Simulation summary

With WC, we obtain for the (110) surface of cubic ordered NiGa0.5Al0.5 in Fm-3m (thickness t = 4.1 Å) a D(E) averaged from about 0.2 eV below to about 0.2 eV above EF of 0.744 states/eV per atom.
Calculations on the (11-20) surface of rhombohedral ordered InP0.5As0.5 in R-3m (thickness t = 3.9 Å) with LDA yield a D(E) averaged from about 0.2 eV below to about 0.2 eV above EF of 0.322 states/eV per atom.